DFT results

According to DFT (r2SCAN), Sr4Pd4Au4As4BiSb3 (space group I4mm) has a density of 8.720 g/cm³, a mean distance to the nearest neighbour of 2.815 Å, a lattice constant a of 6.649 Å, a lattice constant c of 21.00 Å, a mean distance from Sb to its 5 nearest neighbours of 2.673 Å and a mean distance from Bi to its 5 nearest neighbours of 2.815 Å.